DFT results

We ran harmonic transition-state theory on optB88-vdW//rev-vdW-DF2 on the reaction Ru(dmpd)2* → Ru(dmpd)* + dmpd* on Ru(0001) (dmpd: 2,4-dimethylpentadienyl) (remark: the same calculation in rev-vdW-DF2 missed its lab check on barriers; the saddle is mainly another motion than the bond's breaking; further bonds break past the saddle) and found that its log10(k$_{f}$/s⁻¹) at 200 °C is 4.0, its log10(k$_{f}$/s⁻¹) at 300 °C is 5.6, its log10(k$_{f}$/s⁻¹) at 400 °C is 6.8, its log10 of the reverse rate constant in s⁻¹ at 300 °C, per site at unit coverages is -22.2 and its log10 of the fraction of gas-phase collisions with the surface that lead to reaction at 300 °C is -2.3. We ran harmonic transition-state theory on optB88-vdW//rev-vdW-DF2 on the formation of SiCl* and an adsorbed hydrogen atom from SiHCl* on silicon-terminated C49-type TiSi$_{2}$(021) (Miller indices for a < c < b) (remark: the same calculation in rev-vdW-DF2 missed its lab check on barriers) and found that its log10(k$_{f}$/s⁻¹) at 200 °C is 9.8, its log10(k$_{f}$/s⁻¹) at 300 °C is 10.4, its log10(k$_{f}$/s⁻¹) at 400 °C is 10.8 and its log10 of the reverse rate constant in s⁻¹ at 300 °C, per site at unit coverages is 6.9. When the reaction Rh(CH2CHCHCH2)(Cp)* + O* → Rh(CH2CHCCH2)(Cp)* + OH* on Rh(211) is calculated with harmonic transition-state theory on r2SCAN+rVV10//rev-vdW-DF2 (remark: the same calculation in rev-vdW-DF2 missed its lab check on barriers; the slab's lower magnetic state isn't used), the 200 °C forward rate constant per site at unit coverages, log10(k/s⁻¹) is 0.3, the 300 °C forward rate constant per site at unit coverages, log10(k/s⁻¹) is 2.4, the 400 °C forward rate constant per site at unit coverages, log10(k/s⁻¹) is 3.9 and the log10 of the reverse rate constant in s⁻¹ at 300 °C, per site at unit coverages is -5.8. We ran harmonic transition-state theory on RPBE//rev-vdW-DF2 on scission of surface-bound CCHCC into surface-bound CCHC and a carbon adatom on Ir(211) and found that its log10(k$_{f}$/s⁻¹) at 200 °C is -2.4, its log10(k$_{f}$/s⁻¹) at 300 °C is 0.3, its log10(k$_{f}$/s⁻¹) at 400 °C is 2.2 and its log10 of the reverse rate constant in s⁻¹ at 300 °C, per site at unit coverages is -3.4. When the reaction PhEt* → cyclo[C(CHCH3)CHCHCHCHCH]* + H* on Mo(111) (PhEt: ethylbenzene) is calculated with harmonic transition-state theory on optB88-vdW//rev-vdW-DF2 (remark: the same calculation in rev-vdW-DF2 missed its lab check on barriers), the log10(k$_{f}$/s⁻¹) at 200 °C is 10.9, the log10(k$_{f}$/s⁻¹) at 300 °C is 11.3, the log10(k$_{f}$/s⁻¹) at 400 °C is 11.5, the log10 of the reverse rate constant in s⁻¹ at 300 °C, per site at unit coverages is 6.2 and the log10 of the fraction of gas-phase collisions with the surface that lead to reaction at 300 °C is 0.0. We ran harmonic transition-state theory on r2SCAN+rVV10//rev-vdW-DF2 on the loss of one Br atom from adsorbed SiBr$_{2}$(CH$_{3}$)$_{2}$ to the W(110) surface, leaving SiBr(CH$_{3}$)$_{2}$* and Br* (remark: the same calculation in rev-vdW-DF2 missed its lab check on barriers; the barrier may be too low, as DFT didn't follow the whole path) and found that its log10(k$_{f}$/s⁻¹) at 200 °C is 9.5, its log10(k$_{f}$/s⁻¹) at 300 °C is 10.0, its log10(k$_{f}$/s⁻¹) at 400 °C is 10.4, its log10 of the reverse rate constant in s⁻¹ at 300 °C, per site at unit coverages is 9.4 and its log10 of the fraction of gas-phase collisions with the surface that lead to reaction at 300 °C is 0.0. We ran harmonic transition-state theory on rev-vdW-DF2 on the reaction SiH2SiH2* → 2 SiH2* on Mo/Si-terminated tetragonal MoSi2(110) (remark: this method missed its lab check on barriers) and found that its log10(k$_{f}$/s⁻¹) at 200 °C is 8.2, its log10(k$_{f}$/s⁻¹) at 300 °C is 9.0, its log10(k$_{f}$/s⁻¹) at 400 °C is 9.6 and its log10 of the reverse rate constant in s⁻¹ at 300 °C, per site at unit coverages is 6.9. We ran harmonic transition-state theory on RPBE//rev-vdW-DF2 on the reaction Al(Cp)* → Al* + (Cp)* on Al/Co-terminated CoAl(110) and found that its log10(k$_{f}$/s⁻¹) at 200 °C is -3.7, its log10(k$_{f}$/s⁻¹) at 300 °C is -1.0, its log10(k$_{f}$/s⁻¹) at 400 °C is 1.0, its log10 of the reverse rate constant in s⁻¹ at 300 °C, per site at unit coverages is 10.0 and its log10 of the fraction of gas-phase collisions with the surface that lead to reaction at 300 °C is 0.0. We ran harmonic transition-state theory on RPBE//rev-vdW-DF2 on the reaction ScCl3* + H* → ScCl2* + HCl* on Al/Sc-terminated Al3Sc(111) precovered with 10.3 H per nm² (1.16 nm² cell) (remark: the barrier may be far too high, as the path may not begin at the reactant's lowest pose; the layer rearranges into a higher form than its reference, and a lower one may exist; the saddle is mainly another motion than the bond's breaking; may be too fast, as any rise to the separated fragments isn't counted) and found that its 200 °C forward rate constant per site at unit coverages, log10(k/s⁻¹) is -10.5, its 300 °C forward rate constant per site at unit coverages, log10(k/s⁻¹) is -6.0 and its 400 °C forward rate constant per site at unit coverages, log10(k/s⁻¹) is -2.8. We ran harmonic transition-state theory on RPBE//rev-vdW-DF2 on the reaction Ti(NH2)I4* → TiI4* + NH2* on N/Ti-terminated TiN(100) and found that its log10(k$_{f}$/s⁻¹) at 200 °C is 0.7, its log10(k$_{f}$/s⁻¹) at 300 °C is 2.8 and its log10(k$_{f}$/s⁻¹) at 400 °C is 4.3. When surface decomposition of CH$_{3}$C(CH$_{2}$)NCH* to CH$_{2}$C(CH$_{2}$)NCH* + H* on the Si termination of CoSi$_{2}$(111) is calculated with harmonic transition-state theory on RPBE//rev-vdW-DF2, the log10(k$_{f}$/s⁻¹) at 200 °C is -0.5, the log10(k$_{f}$/s⁻¹) at 300 °C is 1.6, the log10(k$_{f}$/s⁻¹) at 400 °C is 3.2 and the log10 of the reverse rate constant in s⁻¹ at 300 °C, per site at unit coverages is 5.8.